First-principles data

With r2SCAN, we obtain for Ir5Rh4Ni (P4/mmm, tetragonal) a density of electronic states at εF of 1.06 per eV per atom.
With r2SCAN, we obtain for Ta6Mo (R-3m) a density of electronic states at εF of 1.10 per eV per atom.
Calculations on La3Ge5 (Fdd2, orthorhombic) with r2SCAN yield a density of electronic states at εF of 0.50 per eV per atom.
Calculations on Ag2NdGe2 (I4/mmm, tetragonal) with r2SCAN yield a density of electronic states at εF of 0.21 per eV per atom.
With r2SCAN, we obtain for Ta (Pm-3n) a density of electronic states at εF of 0.48 per eV per atom.
With r2SCAN, we obtain for AuZr2 (C2/m, monoclinic) a density of electronic states at εF of 0.76 per eV per atom.
Calculations on Sn6AuPt (C2/m, monoclinic) with r2SCAN yield a density of electronic states at εF of 0.50 per eV per atom.
Calculations on Au2PtSr6 (P21/c, monoclinic) with r2SCAN yield a density of electronic states at εF of 0.59 per eV per atom.
Calculations on VCrPd14 (P4/mmm) with r2SCAN yield a density of electronic states at εF of 1.23 per eV per atom.
Calculations on Sc3CS2 (C2/m, monoclinic) with r2SCAN yield a density of electronic states at εF of 0.31 per eV per atom.
Calculations on RhGeO4 (Cmmm, orthorhombic) with r2SCAN yield a density of electronic states at εF of 0.13 per eV per atom.
Calculations on Al2PdNi9 (P4/mmm, tetragonal) with r2SCAN yield a density of electronic states at εF of 0.74 per eV per atom.
With r2SCAN, we obtain for Zn2Pd2MgBa (P-3m1, trigonal) a density of electronic states at εF of 0.44 per eV per atom.
With r2SCAN, we obtain for SnCo2La2 (Cmmm, orthorhombic) a density of electronic states at εF of 0.62 per eV per atom.
Calculations on Mn8La7BaO24 (Pm-3m, cubic) with r2SCAN+U yield a density of electronic states at εF of 0.074 per eV per atom.
Calculations on Pd2Pt4Ag (C2/m) with r2SCAN yield a density of electronic states at εF of 1.39 per eV per atom.
Calculations on MgPd6As2 (C2/m) with r2SCAN yield a density of electronic states at εF of 0.34 per eV per atom.
Calculations on MAX-phase GaNb2C with r2SCAN yield a density of electronic states at εF of 0.43 per eV per atom.
With r2SCAN, we obtain for Al2CoY (Cmmm, orthorhombic) a density of electronic states at εF of 0.39 per eV per atom.
With r2SCAN, we obtain for Ga5Ag12Sr2 (R-3m, rhombohedral) a density of electronic states at εF of 0.26 per eV per atom.
With r2SCAN, we obtain for Al10Ru2Hf (Cmcm, orthorhombic) a density of electronic states at εF of 0.19 per eV per atom.
Calculations on YPt4Zn8 (I4/mmm) with r2SCAN yield a density of electronic states at εF of 0.37 per eV per atom.
With r2SCAN, we obtain for YCu4P3 (P4/nmm) a density of electronic states at εF of 0.14 per eV per atom.
Calculations on Cu4ZrSc2Si4 (Immm, orthorhombic) with r2SCAN yield a density of electronic states at εF of 0.29 per eV per atom.